Simulation summary

Formula  Space group  Functional  Result
As3 Ca1 Fe5  P21/m  DFT (r2SCAN)  shear modulus μ 56 GPa; Young modulus 142 GPa
sodium alanate (NaAlH4)  I41/a  r²SCAN+rVV10  B_0 22 GPa